Simulation summary

formula, space group, functional, crystal density [g/cc], formation energy with respect to competing phases [meV per atom], cohesive energy per atom [eV per atom], density of states at the Fermi level [per eV per atom]
TlSb, P63mc, r2SCAN, 7.21, 132, 2.21, 0.05
Ti3Pd4, #148, r2SCAN, 8.69, 42, 4.91, 0.80